Crystal; Space group; System; Method; Result
TaZrSi; No. 189; with the lattice vectors of ZrMoSi; DFT-LDA; electronic DOS in a window of about ±0.2 eV centered on the Fermi energy 0.919 states/eV per atom
Ta3Sn; Pm-3n; -0.5% uniaxial strain along [111]; DFT (PBEsol); electronic DOS in a window of about ±0.2 eV centered on the Fermi energy 1.193 states/eV per atom
NbZr₃Si₂C₂; No. 156; -; HSEsol; electronic DOS in a window of about ±0.2 eV centered on the Fermi energy 0.411 states/eV per atom
La₄Ca₂Ge₂ON; No. 139; -; r2SCAN meta-GGA; electronic DOS in a window of about ±0.2 eV centered on the Fermi energy 0.626 states/eV per atom
Pt2Cu3; R-3m; -2.4% biaxial strain in the (0001) plane; r2SCAN meta-GGA; "electronic DOS in a window of about ±0.2 eV centered on the Fermi energy 0.331 states/eV per atom; elastic strain energy 19.24 meV/atom; half-trace of the in-plane stress tensor (compression negative) -10.64 GPa"
Sc₃GeTe₂; No. 164; -; HISS+SOC; electronic DOS in a window of about ±0.2 eV centered on the Fermi energy 0.332 states/eV per atom
Zn₂TiZrSi₄; No. 99; -; r2SCAN meta-GGA; electronic DOS in a window of about ±0.2 eV centered on the Fermi energy 0.303 states/eV per atom
Sn₂Zn₂SeTe₃; No. 160; -; rev-vdW-DF2; electronic DOS in a window of about ±0.2 eV centered on the Fermi energy 0.165 states/eV per atom
FeSi-type AlPt; -; (111) biaxial strain, ε = +0.8%; SCAN; electronic DOS in a window of about ±0.2 eV centered on the Fermi energy 0.189 states/eV per atom
Ru2IrNi2Al5; P4mm; -1.5% uniaxial strain along [100]; r2SCAN meta-GGA; "electronic DOS in a window of about ±0.2 eV centered on the Fermi energy 0.386 states/eV per atom; elastic strain energy 2.219 meV/atom; uniaxial stress σ (positive in tension) -3.716 GPa"
Pb₂Ge₃; No. 74; with the lattice vectors of Sn₂Ge₃; HSE06 hybrid DFT; electronic DOS in a window of about ±0.2 eV centered on the Fermi energy 0.125 states/eV per atom
Al₃Zr₂; No. 83; -; DFT-LDA; electronic DOS in a window of about ±0.2 eV centered on the Fermi energy 0.528 states/eV per atom
GaHf₂Sb₃; No. 115; with the lattice vectors of Hf₂SnSb₃; rev-vdW-DF2; electronic DOS in a window of about ±0.2 eV centered on the Fermi energy 0.476 states/eV per atom
In5N4; R-3m; -; r2SCAN meta-GGA; electronic DOS in a window of about ±0.2 eV centered on the Fermi energy 0.073 states/eV per atom
Ga₂ZrMg; No. 123; -; vdW-DF-C09; "electronic DOS in a window of about ±0.2 eV centered on the Fermi energy 0.301 states/eV per atom; average Fermi velocity 7.259 10⁵ m/s"
GaPd₅Y; No. 123; -; r2SCAN meta-GGA; electronic DOS in a window of about ±0.2 eV centered on the Fermi energy 0.309 states/eV per atom